At the rVV10 level, a 2D slab of Br1 I1 Nb1 O1 (+3% biaxial strain in its plane) shows an ionization potential (IP) of 5.43 eV. At the PBE level, a 2D slab of Ge2 S5 Sb1 Sc1 (-1% uniaxial strain along a shortest lattice vector) (remark: doubtful) shows an ionization potential (IP) of 6.41 eV. According to HSE06@PBE, a 2D slab of S2 W1 has an ionization potential (IP) of 5.91 eV. According to HSE06, a 2D slab of B1 C1 O1 Sc1 (on the lattice of GaBCO) (remark: doubtful) has an ionization potential (IP) of 5.11 eV. At the PBEsol level, a 2D slab of Ge1 Sb1 Se4 Y1 shows an ionization potential (IP) of 5.84 eV. At the HSE06 level, a sheet of BiSbSe3 (+1% biaxial strain in its plane) (remark: doubtful) shows an ionization potential (IP) of 6.02 eV. At the HSE06 level, a 2D slab of Pt1 S2 Sn1 Te2 (remark: doubtful) shows an ionization potential (IP) of 4.69 eV. According to HSE06, a 2D slab of S1 Se1 Zr1 has an ionization potential (IP) of 6.26 eV. According to LDA, a 2D slab of Ge1 Sb2 Se4 (remark: doubtful) has an ionization potential (IP) of 5.14 eV. According to HSE06@PBE, a 2D slab of Bi1 Sb1 Sn1 Te4 has an ionization potential (IP) of 5.19 eV. According to PBE+rVV10L, a sheet of ZrHf3S8 (on the lattice of ZrPb3S8) has an ionization potential (IP) of 6.64 eV. According to PBE, a 2D slab of Ga6 S1 Se2 Te3 (+1.5% uniaxial strain along a shortest lattice vector) (remark: doubtful) has an ionization potential (IP) of 5.54 eV. At the TPSS level, a sheet of WSeTe (remark: doubtful) shows an ionization potential (IP) of 5.35 eV. According to BLYP, a 2D slab of Cu1 F2 has an ionization potential (IP) of 7.63 eV. At the revPBE level, a sheet of Sb2SeTe2 (+2% biaxial strain in its plane) (remark: doubtful) shows an ionization potential (IP) of 5.06 eV. According to HSE06@PBE, a sheet of Zn2NBr (-1% biaxial strain in its plane) (remark: doubtful) has an ionization potential (IP) of 5.14 eV.